Calculated properties

formula & system & method & remark & result \\
\hline
reaction Ni(dmap)2* → Ni(CH3N(CH3)CH2C(CH3)O)(dmap)* + H* on Al/Ni-terminated NiAl(110) precovered with 1.8 CH3CH(CH2)CH3 per nm² & 1.64 nm² cell, dmap: 1-dimethylamino-2-propoxide & harmonic transition-state theory on r²SCAN+rVV10//rev-vdW-DF2 & the same calculation in rev-vdW-DF2 missed its lab check on clean surfaces' barriers; the barrier may be far too high, as the path may not begin at the reactant's lowest pose; may be too fast, as any rise to the separated fragments isn't counted & log10 of the forward rate constant in s⁻¹ (200 °C) -1.1; log10 of the forward rate constant in s⁻¹ (300 °C) 1.3; log10 of the forward rate constant in s⁻¹ (400 °C) 3.1 \\
pristine tantalum (110) substrate & surface Ta atom (bonded to H and 10 Ta; level with the adsorbate-free surface's top heavy atom) beside the adsorbed product of the step Hf(NMe2)4 → Hf(NMe2)3* + NMe2*, adsorption density 0.81 nm⁻² & r²SCAN on r²SCAN+rVV10 geometries & the product may have lower forms & Bader charge of Ta (ground state) -0.09 e; Bader charge of Ta (with the core hole, counting its charge) -0.76 e \\